With r²SCAN+rVV10 with HSE06 band edges, we obtain for Zr2Ni(110) (I4/mcm) on top of CaF2(111) (Fm-3m) (remark: this method failed a lab check: a barrier's change between two metals on one substrate) an n-type barrier height of 2.51 eV and a p-type barrier height of 6.99 eV.
Calculations on Ta4AlC3(0001) (P63/mmc) on top of SnO2(100) (P42/mnm) with r²SCAN+rVV10 with HSE06 band edges (remark: this method failed a lab check: a barrier's change between two metals on one substrate) yield an n-type barrier height of -0.511 eV and a p-type barrier height of 3.36 eV.
Calculations on Cu(100) (Fm-3m) on top of LaOF(001) (P4/nmm) with r²SCAN+rVV10 with HSE06 band edges (remark: this method failed a lab check: a barrier's change between two metals on one substrate) yield an n-type barrier height of 3.54 eV and a p-type barrier height of 2.85 eV.
With r²SCAN+rVV10 with HSE06 band edges, we obtain for Fm-3m Au(111) on P-3c1 Mg4Ta2O9(0001) (remark: this method failed a lab check: a barrier's change between two metals on one substrate) an n-type barrier height of 3.52 eV and a p-type barrier height of 2.36 eV.
With r²SCAN+rVV10 with HSE06 band edges, we obtain for Pd3Te2(010) (Cmcm) on top of CaO(100) (Fm-3m) (remark: this method failed a lab check: a barrier's change between two metals on one substrate) an n-type barrier height of 3.02 eV and a p-type barrier height of 2.30 eV.
Calculations on WB2(0001) (P63/mmc) on top of Mg2GeO4(111) (Fd-3m) with r²SCAN+rVV10 with HSE06 band edges (remark: this method failed a lab check: a barrier's change between two metals on one substrate) yield an n-type barrier height of 1.35 eV and a p-type barrier height of 3.90 eV.
Calculations on a CaSi2/Ge(110) Schottky contact with r²SCAN with HSE06 band edges yield an n-type barrier height of 0.802 eV and a p-type barrier height of -0.150 eV.
With r²SCAN+rVV10 with HSE06 band edges, we obtain for YSi2(10-10) (P6/mmm) on top of CaCl2(100) (Pnnm) (remark: this method failed a lab check: a barrier's change between two metals on one substrate) an n-type barrier height of 2.95 eV and a p-type barrier height of 4.10 eV.
Calculations on Li(100) (Im-3m) on top of Ca3SnO(100) (Pm-3m), fit 2 with r²SCAN+rVV10 with HSE06 band edges (remark: this method failed a lab check: a barrier's change between two metals on one substrate) yield an n-type barrier height of 0.240 eV and a p-type barrier height of 0.000981 eV.
Calculations on Zr5Si3 on CdZnTe2(001) with r²SCAN with HSE06 band edges (remark: this method failed a lab check: a barrier's change between two contacts on one III–V crystal; this method failed a lab check: a barrier's change between two nitrides or other such compounds on Si or Ge) yield an n-type barrier height of 0.741 eV and a p-type barrier height of 0.736 eV.
Calculations on Pd(111) (Fm-3m) on top of CdAs2(110) (I4122) with r²SCAN+rVV10 with HSE06 band edges (remark: this method failed a lab check: a barrier's change between two metals on one substrate) yield an n-type barrier height of 0.208 eV and a p-type barrier height of 0.701 eV.
With r²SCAN+rVV10 with HSE06 band edges, we obtain for the HfO2(110) (polar orthorhombic hafnia type)–NiAl(110) interface an n-type barrier height of 2.29 eV.
Calculations on NbAs2(001) (C2/m) on top of MoS2(0001) (R3m) with r²SCAN+rVV10 with HSE06 band edges (remark: this method failed a lab check: a barrier's change between two metals on one substrate) yield an n-type barrier height of 0.474 eV and a p-type barrier height of 0.936 eV.
With r²SCAN with HSE06 band edges, we obtain for Sb on Cd2SeTe(110) (remark: this method failed a lab check: a barrier's change between two contacts on one III–V crystal; this method failed a lab check: a barrier's change between two nitrides or other such compounds on Si or Ge) an n-type barrier height of 0.119 eV and a p-type barrier height of 0.978 eV.
Calculations on the Sr-terminated orthorhombic perovskite-type SrZrO3(101)–Mo(110) interface with r²SCAN+rVV10 with HSE06 band edges yield an n-type barrier height of 1.18 eV.
With r²SCAN with HSE06 band edges, we obtain for a HfB2/CdSe(10-10) Schottky contact (remark: this method failed a lab check: a barrier's change between two contacts on one III–V crystal; this method failed a lab check: a barrier's change between two nitrides or other such compounds on Si or Ge) an n-type barrier height of -0.267 eV and a p-type barrier height of 1.68 eV.